triclinic Ge3 N16 Si6 Sn3 (P1) was studied in DFT (PBEsol), where its average electron effective mass equals 0.33 m_0.
Within DFT (PBE), a two-dimensional crystal of Cl2 In1 Te2 Y1 (biaxial in-plane strain ε = +2.4%) is found to have an average electron effective mass of 0.83 m_0.
tetragonal La1 O6 Sc2 Y1 (I-42m) was studied in DFT (PBEsol), where its average electron effective mass equals 0.99 m_0.
GaAlSb2 (R3m) was studied in GLLB-SC, where its average electron effective mass equals 0.03 m_0.
Within r²SCAN+D3(BJ), S (P3221) (+1.5% biaxial strain in the (0001) plane, other dimensions held) is found to have an average electron effective mass of 0.68 m_0.
Within GLLB-SC, chalcopyrite magnesium silicon phosphide (I-42d) is found to have an average electron effective mass of 0.37 m_0.
orthorhombic silica (SiO2) (Pna21) (uniaxial strain ∥ [001]: -1.5%) was studied in DFT (PBE), where its average electron effective mass equals 0.55 m_0. In the lab, SiO2 (amorphous) shows an electron mass of 0.5 m_e (film, tunnelling effective mass, thermally grown thin oxide, Fowler-Nordheim tunnelling).
Cs2SrZnBr6 (I4/m) was studied in PBE+D3, where its average electron effective mass equals 0.33 m_0.
PbFCl-type BaFI (uniaxial strain ∥ [110]: -1.5%) was studied in PBE+D3(BJ) (remark: doubtful: it relaxed to a cell whose proportions differ from the given one's by over 8%), where its average electron effective mass equals 0.45 m_0.
Within DFT (PBEsol), trigonal Ca1 Cd1 Se3 Zn1 (P3m1) is found to have an average electron effective mass of 0.11 m_0.
rhombohedral Al2 O6 Sn1 Sr1 (R32) was studied in r2SCAN meta-GGA, where its average electron effective mass equals 0.32 m_0.
monoclinic Al1 Ga1 In2 O6 (Cm) ((100) plane strained biaxially by -2.4%) was studied in DFT-LDA, where its average electron effective mass equals 0.24 m_0.
Within LAK, monoclinic Al1 N8 Sc1 Y6 (P2/m) (remark: doubtful) is found to have an average electron effective mass of 0.26 m_0.
Within r2SCAN meta-GGA, Y2Sc3Al2InN8 (Pmm2) (+3.6% shear strain between [100] and [010]) is found to have an average electron effective mass of 0.35 m_0.
Within DFT (PBEsol), LaYAl2O6 (P-3m1) is found to have an average electron effective mass of 0.39 m_0.
Within DFT-LDA, tetragonal rubidium azide (RbN3) (P4/mmm) is found to have an average electron effective mass of 0.60 m_0.
Within DFT (PBEsol), rhombohedral Li8 O6 Zr1 (R-3) (remark: doubtful) is found to have an average electron effective mass of 1.81 m_0.
A two-dimensional crystal of Mo1 Se4 W1 (uniaxially strained by +2.25% along a shortest lattice vector) was studied in DFT (PBE), where its average electron effective mass equals 0.42 m_0.
Within DFT (PBEsol), trigonal Ga2 N3 Y1 (P-3m1) is found to have an average electron effective mass of 0.28 m_0.
Within DFT (PBEsol), 6H-silicon carbide (P63mc) ((11-20) plane strained biaxially by +2.4%) is found to have an average electron effective mass of 0.50 m_0. Measurements on unstrained SiC (6H, P63mc) find an electron mass of 0.69 m_e.
monoclinic In6 S1 Se4 Te1 (Cm) was studied in PBE+D3(BJ), where its average electron effective mass equals 0.19 m_0.
monoclinic Br1 Cd1 In1 S2 (C2/m) was studied in r²SCAN+D3(BJ), where its average electron effective mass equals 0.48 m_0.
rhombohedral cesium hexafluoroarsenate (CsAsF6) (R-3) was studied in DFT (PBEsol), where its average electron effective mass equals 0.92 m_0.
Ag3PS4 (Pmn21) (+2.4% biaxial strain in the (001) plane) was studied in DFT (PBEsol), where its average electron effective mass equals 0.22 m_0.
MgZn4O5 (R-3m) (+1.12% shear strain between [0001] and [11-20]) was studied in PBE+D3(BJ), where its average electron effective mass equals 0.20 m_0.
monoclinic Al1 Ga3 N6 Sc2 (P2/m) was studied in DFT (PBEsol), where its average electron effective mass equals 0.24 m_0.
Cs2AgGaCl6 (P-3m1) was studied in DFT (PBE), where its average electron effective mass equals 0.73 m_0.
Within DFT (PBEsol), HfSiO4 (Fmmm) (-1.2% biaxial strain in the (100) plane) is found to have an average electron effective mass of 0.74 m_0.
Within DFT (PBEsol), orthorhombic Ba2 Ca1 O9 Ti3 (Cmmm) is found to have an average electron effective mass of 0.56 m_0.
LaLuAl2O6 (Fm-3m) was studied in RPBE, where its average electron effective mass equals 0.53 m_0.
SiGe (Imm2) (+1.6% uniaxial strain along [100], other dimensions held) was studied in PW91, where its average electron effective mass equals 0.27 m_0.
Within DFT (PBE), Hf2Sn3O10 (Cmmm) is found to have an average electron effective mass of 0.32 m_0.